Calculated properties

α-samarium in R3̄m was studied in vdW-DF3-opt2 (remark: 4f moments left out), where its spin moment at the Sm site equals 0.00 Bohr magnetons. Experiment gives Sm (R-3m) an ordered moment of 0.1 μB (rhombohedral, for Sm).